DFT results

Within DFT (r2SCAN), Ba2IrC6 (Fm-3m) is found to have a formation energy of 1.47 eV per atom.

Within MVS, Hf5Ge3 (P6_3/mcm) (pressurized to 4 GPa) is found to have a density of states within about 0.4 eV of the Fermi level of 0.423 states/eV per atom.

Within BEEF-vdW, BaSrMg5Cd5 (Pmmm) is found to have a density of states within about 0.4 eV of the Fermi level of 0.524 states/eV per atom.

Within DFT (PBEsol), MnFeRhGe (F-43m) is found to have a formation energy of -0.25 eV per atom.

Within DFT (r2SCAN), Sr3RuFe2O9 (P-3m1) (+1% biaxial strain in the (11-20) plane, other dimensions held) is found to have a net magnetic moment of 0.77 μB per atom.

Within hybrid DFT (HSE06), IrPtAg2Al4 (P4mm) (+3% uniaxial deformation along [100]) is found to have a volume of 15.3 Å³ per atom.

Within HISS, TiMoHfO9 (P4mm) (remark: doubtful: the cell isn't fully relaxed) is found to have a computed band gap of 0.00 eV.

Ti5Pd (P4/mmm) (-0.8% uniaxial deformation along [001]) was studied in DFT (r2SCAN), where its lattice constant a equals 2.928 Å, its lattice constant c equals 11.68 Å, its density equals 5.731 g/cm³, its mean distance to the nearest neighbour equals 2.817 Å, its shortest distance from Pd to its first shell of neighbours equals 2.768 Å and its longest distance from Pd to its first shell of neighbours equals 2.928 Å.